First-principles data

Compound  Space group  Functional  Remark  ΔEf [eV atom⁻¹]  expt.
MgPb₃S₃Se  R3m, no. 160  HSE06  -  -0.77  -
GeF3  Fm-3m  HSE06  doubtful: it includes the strain energy of another functional's geometry  -2.36  -
GaMoNbSc  P4mm, no. 99  HSE06  -  -0.31  -
full-Heusler TiFe2Ge  Fm-3m  PBEsol  -  -0.56  -
HfSnS2Te2  P3m1  TM  doubtful: it includes the strain energy of another functional's geometry  -0.58  -
BaHf₃S₈Sr  Cm, no. 8  MACE-MPA-0 (machine-learned potential)  -  -1.76  -
HfPt₂Se₃Te₃  P3m1, no. 156  r2SCAN  doubtful: it includes the strain energy of another functional's geometry  -0.60  -
BiInSe₂  R3m, no. 160  mBEEF  -  -0.29  -
MgRhZn  I4mm  PET-OMAD-S (machine-learned potential)  -  -0.40  -
MgSiO₃ (magnesium metasilicate)  R3c, no. 161  r2SCAN  -  -2.90  MgSiO3 (enstatite, Pbca): formation enthalpy = -1550 kJ/mol (298 K)
B₂HfRe  Amm2, no. 38  PET-OMAD-S (machine-learned potential)  -  -0.60  -
AuIn₂Ir  Pmmm, no. 47  r2SCAN+SOC  -  -0.09  -
Ag3AlGa2Se6  P31m  PBEsol  -  -0.37  -
LiSb₃Si₂  Imm2, no. 44  PBEsol  -  0.07  -
Rb2TeS2  Cmc21  r2SCAN  -  -1.00  -
InLa₅  P4/mmm, no. 123  r2SCAN  -  -0.19  -
AsGeMgO₈Sb  Cm, no. 8  r2SCAN  -  -1.66  -
Ag₂GeS₃  Cmc2₁, no. 36  r2SCAN+SOC  -  -0.31  formation enthalpy = -198 kJ/mol (298 K, EMF)
TiSn3O8  Immm  r2SCAN  -  -2.21  -
AlInS₄Zn  I-4, no. 82  PBEsol  -  -0.84  -
Ca₂O₆PtSn  C2/m, no. 12  LDA  -  -2.27  -
ordered Sr₂Cd₀.₅Hg₀.₅PAs  Pm, no. 6  optB88-vdW  doubtful: it includes the strain energy of another functional's geometry  -0.90  -
Au₂CuTi  P4mm, no. 99  HSE06  doubtful: it includes the strain energy of another functional's geometry  -0.19  -
Ru₄Sc₃W  P4/mmm, no. 123  SOGGA  -  -0.37  -
Au₂BaMg  R-3m, no. 166  SOGGA  -  -0.58  -
Sc2GeTe  R3m  MS0  -  -1.02  -
InAsO₄ (indium arsenate)  Cmcm, no. 63  r2SCAN+rVV10  -  -1.64  InAsO4 (phase not stated): formation enthalpy = -233.8 kcal/mol (298 K)
SrAl₂O₄ (strontium aluminate)  C2, no. 5  LDA  doubtful: it includes the strain energy of another functional's geometry  -3.32  SrAl2O4 (α, P21): formation enthalpy = -2338.9 kJ/mol (298 K)
Co₂Ge₂Si  P-3m1, no. 164  PBEsol  -  -0.30  -
BaSrCuGe  R3m  PBEsol  -  -0.36  -
In2SeCl4  I4/mmm  rev-vdW-DF2  -  -0.73  -
Ge₈PbSi₃  P3m1, no. 156  MS2  doubtful: it includes the strain energy of another functional's geometry  0.15  -